IrCrVB2 (Cmcm) was studied in PBE, where its mean atomic volume equals 10.0 Å^3/atom.

CdCs2S2O6 (R-3m) was studied in SevenNet-0+D3(BJ) (machine-learned potential), where its E_f equals -1.65 eV per atom.

CuNb (R-3m) was studied in PBEsol, where its mean atomic volume equals 15.0 Å^3/atom.

CdPbS2 (R-3m) was studied in r2SCAN, where its computed minimum direct energy gap equals 1.492 eV.

MoCrTi4N6 (C2/m) (uniaxially strained by +3.6% along [100]) was studied in PBEsol, where its net magnetic moment μ equals 0.20 μ_B/atom.

Within WC, SnSb (P4/mmm) is found to have a N(E) within ~0.2 eV of E_F of 0.544 states/eV per atom.

Sn2CGe (P3m1) was studied in LDA, where its lowest optical-branch frequency at the BZ center (negative for an imaginary mode) equals 52.90 cm⁻¹.

Ni3Cs2P2I2 (Fmm2) was studied in PBEsol (remark: doubtful), where its hole effective mass m_h* harmonically averaged over directions equals 4.243 m₀.

Within PET-OMat-S (machine-learned potential), Si6Ge5Sn (P3m1) (uniaxially strained by -2% along [0001]) is found to have a mean atomic volume of 22.6 Å^3/atom.

Within WC, Mo3TaN4 (R-3m) is found to have a computed band gap of 0.00 eV.

ordered Mg0.8Zn0.2O (I4/m) was studied in PBE, where its mean atomic volume equals 9.7 Å^3/atom.

Ru was studied in PBE, where its density equals 12.20 g/cm3, its average distance from each atom to its closest neighbor equals 2.661 angstrom, its lattice parameter a equals 2.720 angstrom, its c-axis lattice parameter equals 4.296 angstrom and its average nearest-neighbor distance at the 12-coordinate Ru site equals 2.690 angstrom. As measured, it has a density of 12.2 g/cm³ (hcp, 293 K) and a = 2.705, c = 4.281 Å (hcp (A3), 293 K).

CdZn2Te3 (P3m1) was studied in SevenNet-l3i5 (machine-learned potential), where its mean atomic volume equals 31.8 Å^3/atom.

Ni2PtSi6 (P-3m1) was studied in rVV10, where its mean atomic volume equals 14.8 Å^3/atom.

NbRuCa2O6 (I4/m) (in the unit cell of Sr2RuNbO6) was studied in SCAN, where its net magnetic moment μ equals 0.10 μ_B/atom.

spinel Cr2CoO4 (biaxially strained by -2.4% in the (001) plane, cell otherwise fixed) was studied in rigid-ion Morse (force field), where its strain energy equals 15.84 meV/atom and its direction-averaged in-plane stress σ_ip (positive for tension) equals -10.58 GPa.

Within LAK, PdPtSi (Amm2) is found to have a N(E) within ~0.2 eV of E_F of 0.199 states/eV per atom.

Within PBEsol, a sheet of Ta4SeTe is found to have a work function φ of 3.85 eV.

A 2D sheet of HfS2 was studied in PBEsol, where its mean 2D Young's modulus equals 80.63 N/m.

Within r2SCAN, Mg2Co3Pd3C2 (P-4m2) (remark: doubtful: a missing or small moment may come from starting with too little spin, or none) is found to have a N(E) within ~0.2 eV of E_F of 0.541 states/eV per atom.

Within MACE-MPA-0 (machine-learned potential), Al2Ga2As3Sb (Pm) (in the unit cell of Ga2Al2P3Sb) (remark: without LO-TO splitting) is found to have a top zone-centre optical mode of 377 cm⁻¹.

Al2AgMn (P4/mmm) (in the unit cell of MnNiAl2) was studied in PBEsol, where its N(E) within ~0.2 eV of E_F equals 0.513 states/eV per atom, its ⟨v_F⟩ equals 3.699 10⁵ m/s, its spin polarization P close to the Fermi level equals -54.30 % and its maximum atom-resolved spin moment equals 1.220 μ_B.

Within LDA, CdSiS2 (P-6m2) is found to have a bulk modulus B_0 of 65 GPa.

Within PET-OMAD-S (machine-learned potential), Al6CuPt2Ti3 (Imm2) is found to have a lowest optical-branch frequency at the BZ center (negative for an imaginary mode) of 64.91 cm⁻¹.

Zn3HgS2Se2 (P3m1) was studied in SevenNet-0 (machine-learned potential), where its bulk modulus B_0 equals 56 GPa.

Within WC, BePbN2 (P-6m2) is found to have a ⟨v_F⟩ of 2.171 10⁵ m/s.

Within PBE, a 2D sheet of MoTiHfS6 is found to have a net magnetic moment μ of 0.18 μ_B/atom.

Within optB88-vdW, GeC (Pm) (uniaxially strained by +1% along [100]) is found to have a N(E) within ~0.4 eV of E_F of 0.222 states/eV per atom.

Within PBE+D3(BJ), SnPt2Te6 (P-3m1) (uniaxially strained by -1% along [1-100]) is found to have a computed band gap of 0.00 eV.

ZrO2 (Pca21) ((001) plane strained biaxially by -1.5%) was studied in rigid-ion Morse (force field), where its strain energy equals 10.27 meV/atom and its direction-averaged in-plane stress σ_ip (positive for tension) equals -9.792 GPa.

Within PBEsol, Cr3Si (Fm-3m) (remark: without LO-TO splitting) is found to have a top zone-centre optical mode of 391 cm⁻¹.

SnS2 (P6222) was studied in HSE06@PBE, where its computed minimum direct energy gap equals 1.869 eV. When SnS2 (CdI2 type, P-3m1) is measured, the smallest direct gap is 2.88 eV (single crystal, forbidden direct transitions, optical absorption).